{"formula": "cubic La₆CSb₂", "sg": "Fm-3m", "xc": "DFT-HSE06", "remark": "doubtful: it includes the strain energy of another functional's geometry", "formation energy [eV atom⁻¹]": -0.6}
{"formula": "(10-10) hexagonal Sn₈Co surface", "sg": "P-62m", "case": "20.8 Å thick", "xc": "r2SCAN+rVV10", "density of states within about 0.2 eV of the Fermi energy [states/eV per atom]": 0.510}
{"formula": "tetragonal SnTiSc₂N", "sg": "P4/mmm", "case": "As-on-N substitution, 1 out of 6", "xc": "BEEF-vdW", "density of states within about 0.4 eV of the Fermi energy [states/eV per atom]": 0.883}
{"formula": "hexagonal Mo₂As₃", "sg": "P-6m2", "xc": "DFT (LDA)", "theoretical band-gap energy [eV]": 0.0}